Computed values

Task: estimate the r²SCAN result for MoCo2Al (P4/mmm) (lattice parameters set to TiCo2Al values).
Answer: single-crystal elastic constant C12 103.7 GPa, single-crystal elastic constant C13 191.8 GPa, single-crystal elastic constant C33 334.1 GPa, single-crystal elastic constant C44 131.4 GPa, maximum spin magnetic moment on a single atom 1.334 μB and Voigt-Reuss-Hill Poisson ratio ν_VRH 0.301